| compound | space group | system | method | shortest S-Cu distance [Å] | displacement of S off the lattice site [Å] |
|---|---|---|---|---|---|
| cubic Cu | #225 | substitutional Mo-S pair (both on Cu sites), cell with 108 lattice sites, actual separation 4.53 Å, nominal site separation 4.37 Å, 2 mutual host neighbours | r²SCAN | 2.46 | 0.14 |